Calculated properties

With r2SCAN on r2SCAN+rVV10 geometries, we obtain for one CH4 molecule in hydrogenated amorphous silicon carbonitride (SiCN:H) with 21% H (modelled as Si46N32C26H28) (at one cell's lowest site, centred 2.46 Å from the nearest atom of the undisturbed glass, closest contact H to H 2.21 Å) (remark: not checked against measurements; the glass is a bond-switching model; for the intact gas, which may also react with the glass) a solution energy (from the free gas, negative if bound) of -0.10 eV.

Calculations on Bi_i in amorphous Al<sub>2</sub>O<sub>3</sub> (net charge +3, Fermi energy at midgap, cell average over ground-state sites) with r2SCAN+rVV10 on r2SCAN geometries (remark: not checked against measurements; a learned potential made the glass; the glass settled further in some cells) yield a solution energy (against bulk Bi) of 3.27 eV and a solution energy (against a free Bi atom) of 0.72 eV.